At the GGA-PBE level, Cd2HfZrO6 (Fm-3m) (remark: doubtful: it includes the strain energy of another functional's geometry) shows a formation energy per atom of -2.2 eV per atom.
At the SCAN level, Si2 Ta1 Zr1 (#166) shows a formation energy per atom of -0.4 eV per atom.
According to LDA, C3 Si3 Sn2 Ti2 (#160) has a formation energy per atom of 0.3 eV per atom.
According to GGA-PBE, barium indium tantalate (#123) has a K<sub>0</sub> of 136 GPa.
At the revPBE+D3(BJ) level, 10H-zinc sulfide shows a computed smallest direct gap of 2.140 eV. Experiment gives ZnS (β, zincblende, F-43m) a band gap of 3.84 eV.
According to LDA, Hg2 Mg1 S1 Te2 (#44) (-1% axial strain in the [100] direction) has a cell volume per atom of 29 Å³/atom.
At the GGA-PBEsol level, NaCl-type holmium arsenide (biaxially strained by -3% in the (110) plane) (remark: not the ground state; doubtful: the cells may be in different spin or electronic states, so their differences needn't come from the stated change) shows an ε<sub>zz</sub> (z normal to the (110) plane) of 2.033 %.
According to SCAN, hafnium oxide (#137) (ε<sub>biax</sub> = -1.5% in the (001) plane, all other strains zero) (remark: doubtful) has a m<sub>h</sub>* (harmonic average over directions) of 1.206 mₑ.